First-principles data

1. WMoS3Te (P3m1), [1-100]–[0001] shear strain: +2.25%: PET-OMat-S+D3(BJ) (machine-learned potential) strain-induced change in total energy 0.492 meV/atom, shearing stress (τ) 0.358 GPa
2. Mo3CrS4Se4 (P3m1), +0.8% uniaxial strain along [11-20]: rVV10 strain-induced change in total energy 0.590 meV/atom, uniaxial stress (+ tensile, − compressive) 1.244 GPa
3. chalcopyrite CGSe, +1.6% (001) biaxial strain: PET-OMAD-S (machine-learned potential) strain-induced change in total energy 2.532 meV/atom, mean in-plane normal stress in the tension-positive convention 1.191 GPa
4. Cr2IBr5, isolated sheet, under an in-plane biaxial strain of +2%: PET-OMat-S (machine-learned potential) strain-induced change in total energy 4.238 meV/atom, average in-plane stress σ2D (+ tensile, − compressive) 0.706 N/m
5. Li8GeO6 (R-3), -0.8% (0001) biaxial strain: rigid-ion Morse (force field) strain-induced change in total energy 0.838 meV/atom, mean in-plane normal stress in the tension-positive convention -2.061 GPa
6. Ga6PAs5 (Cm), -2.25% biaxial strain in (001), no Poisson relaxation: GFN1-xTB (tight binding) strain-induced change in total energy 10.56 meV/atom, mean in-plane normal stress in the tension-positive convention -3.420 GPa
7. tetragonal barium metatitanate, uniaxially strained by -2% along [001]: rigid-ion Morse (force field) (remark: doubtful) strain-induced change in total energy 2.227 meV/atom, uniaxial stress (+ tensile, − compressive) -2.847 GPa
8. molybdic anhydride (MoO3) (Pna21), [001]–[010] shear strain: +0.75%: LDA strain-induced change in total energy 0.189 meV/atom, shearing stress (τ) 0.449 GPa
9. ScInAlN3 (P3m1), +1% biaxial strain in the (0001) plane, other dimensions held: PET-OMAD-S (machine-learned potential) strain-induced change in total energy 3.382 meV/atom, mean in-plane normal stress in the tension-positive convention 4.956 GPa
10. Ga7Te10 (R32), uniaxially strained by -1.2% along [1-100]: r²SCAN strain-induced change in total energy 0.576 meV/atom, uniaxial stress (+ tensile, − compressive) -0.408 GPa
11. wurtzite aluminium nitride (P63mc), uniaxially strained by +0.8% along [0001]: PET-OMat-S (machine-learned potential) strain-induced change in total energy 0.672 meV/atom, uniaxial stress (+ tensile, − compressive) 2.630 GPa
12. SnPtS4, isolated sheet, under an in-plane biaxial strain of +2%: PBE strain-induced change in total energy 8.809 meV/atom, average in-plane stress σ2D (+ tensile, − compressive) 1.828 N/m
13. GeSn2N4 (P21/m), ε = +2% along [001], all other strain components zero: MACE-MPA-0 (machine-learned potential) strain-induced change in total energy 3.233 meV/atom, uniaxial stress (+ tensile, − compressive) 3.289 GPa
14. VMnAg5 (Cm), [010]–[001] shear strain: +1.12%: PET-OMat-S (machine-learned potential) (remark: not the ground state) strain-induced change in total energy 0.387 meV/atom, shearing stress (τ) 0.629 GPa
15. tausonite (strontium titanium trioxide), -2.4% (110) biaxial strain: PBE strain-induced change in total energy 16.99 meV/atom, mean in-plane normal stress in the tension-positive convention -9.384 GPa
16. CsCl-type PtAl, -0.75% (001) biaxial strain: PET-OMAD-S (machine-learned potential) strain-induced change in total energy -0.302 meV/atom, mean in-plane normal stress in the tension-positive convention 0.333 GPa
17. hexagonal-diamond Ge (P63/mmc), +1.5% biaxial strain in the (0001) plane, other dimensions held: r²SCAN strain-induced change in total energy 5.846 meV/atom, mean in-plane normal stress in the tension-positive convention 2.638 GPa
18. ReTaAs3 (Cm), +1% (100) biaxial strain: SevenNet-l3i5 (machine-learned potential) strain-induced change in total energy 2.152 meV/atom, mean in-plane normal stress in the tension-positive convention 1.886 GPa
19. GaInAsSb (Pmm2), uniaxially strained by +1% along [010]: PET-OMat-S (machine-learned potential) strain-induced change in total energy 0.654 meV/atom, uniaxial stress (+ tensile, − compressive) 0.707 GPa
20. MgZnO2 (P3m1), uniaxially strained by -1.6% along [0001]: rigid-ion Morse (force field) strain-induced change in total energy 0.580 meV/atom, uniaxial stress (+ tensile, − compressive) -0.915 GPa
21. TiO2 (P3121), +0.75% uniaxial strain along [0001]: GFN1-xTB (tight binding) strain-induced change in total energy 0.135 meV/atom, uniaxial stress (+ tensile, − compressive) 0.329 GPa
22. TiSnS4 (P-3m1), +1.2% (0001) biaxial strain: PBE+D3(BJ) strain-induced change in total energy 2.709 meV/atom, mean in-plane normal stress in the tension-positive convention 1.867 GPa
23. TiNbRu2 (P4/mmm), [110]–[001] shear strain: +2.4%: PET-OMat-S (machine-learned potential) strain-induced change in total energy 2.283 meV/atom, shearing stress (τ) 1.997 GPa
24. Si6GeSn5 (P3m1), -3% (0001) biaxial strain: MS2 strain-induced change in total energy 25.00 meV/atom, mean in-plane normal stress in the tension-positive convention -5.165 GPa